{"compound": "BPS4", "space_group": "No. 23", "system": "conduction-band electrons", "method": "HSE06 + SOC", "peak τ-scaled power factor σS²/τ at 300 K [×10¹⁰ W/(m K² s)]": 8.3, "peak τ-scaled power factor σS²/τ at 600 K [×10¹⁰ W/(m K² s)]": 20, "peak τ-scaled power factor σS²/τ at 900 K [×10¹⁰ W/(m K² s)]": 34}
{"compound": "Ca(H2SO4)2(HSO4)2", "space_group": "P-1", "method": "r²SCAN+rVV10", "heat capacity per unit mass at constant volume and 298 K [kJ/(kg K)]": 0.830}
{"compound": "omeiite (OsAs2)", "space_group": "No. 58", "method": "r²SCAN + SOC", "remark": "The undoped crystal's own electrons and holes change the coefficient by 10 μV/K or more up to 10¹⁸ per cm³ at 600 K and up to 10¹⁹ at 900 K, and the second set's often at heavier doping and lower temperature too. Those values, of which some even have their sign reversed, hang on the gap, and on giving electrons and holes the same relaxation time. r2SCAN usually makes a gap too narrow. HSE06 gives these bands a gap of 1.20 eV", "ratio of a-axis electrical conductivity to relaxation time at 600 K without doping [×10¹⁸ per Ω m s]": 0.012, "ratio of a-axis electrical conductivity to relaxation time at 900 K without doping [×10¹⁸ per Ω m s]": 0.23, "b-axis electrical conductivity per relaxation time σ/τ of the undoped material at 600 K [×10¹⁸ per Ω m s]": 0.0079, "b-axis electrical conductivity per relaxation time σ/τ of the undoped material at 900 K [×10¹⁸ per Ω m s]": 0.20, "relaxation-time-normalized electrical conductivity of the undoped crystal parallel to the c axis at 600 K [×10¹⁸ per Ω m s]": 0.012, "relaxation-time-normalized electrical conductivity of the undoped crystal parallel to the c axis at 900 K [×10¹⁸ per Ω m s]": 0.27}
{"compound": "Y2CoMnO6", "space_group": "No. 14", "method": "r²SCAN+U and HSE06", "strongest IR peak position [cm^-1]": 452, "intensity of the strongest IR band [km/mol]": 1187, "infrared intensity sum [km/mol]": 9015, "highest longitudinal-optic (LO) polar mode frequency [cm^-1]": 686}
{"compound": "RuB", "space_group": "No. 187", "system": "300 K", "method": "r²SCAN", "median MFP of heat-carrying phonons [nm]": 68, "median speed of heat-carrying phonons [km s⁻¹]": 3.7, "median phonon lifetime (heat-carrying modes) [ps]": 18}
{"compound": "Mg2OS", "space_group": "Pmmn", "system": "at 300 K", "method": "r²SCAN", "lattice thermal conductivity along the a axis [W/(m K)]": 8.1, "lattice thermal conductivity κ_l in the b direction [W/(m K)]": 12, "lattice part of the thermal conductivity along c [W/(m K)]": 6.3}
{"compound": "Ag2MgSnS4", "space_group": "No. 82", "system": "Ag 3d5/2 core level", "method": "HSE", "core-level-to-VBM binding energy difference [eV]": 364.69}
{"compound": "NdCuAl3", "space_group": "No. 107", "method": "r²SCAN", "temperature coefficient of resistance (TCR) at 300 K [% per K]": 0.38, "specific electrical resistance at 77 K [micro-ohm cm]": 1.7, "lowest 8 nm nanowire resistivity among the three axes at 300 K [micro-ohm cm]": 38, "300 K current-weighted mean free path of conduction electrons [nm]": 18, "Drude relaxation time at 300 K [fs]": 20, "electronic thermal conductivity from the Wiedemann–Franz law at 300 K [W/(m K)]": 62}